DFT results

crystal, symmetry, functional, remark, enthalpy of formation [eV atom⁻¹]
CsRb2TaPo4, I-42m, AM05+SOC, doubtful: it includes the strain energy of another functional's geometry, -0.43
RbNaCdSe2, I-4m2, PBEsol+D3, -, -1.05
Ag2CdSiS3Se, Cm, r2SCAN, -, -0.54
La2Rh4NiPtB2, I4/mmm, rev-vdW-DF2, doubtful: it includes the strain energy of another functional's geometry, -0.68
ordered Mg0.8Cd0.2O, C2/m, PBEsol, -, -2.42
ScIrNiIn, F-43m, HSE06, -, -0.65
LaAuAs, P6_3/mmc, TM, -, -0.99
LiNa2BN2, I4/mmm, PBEsol, -, -0.44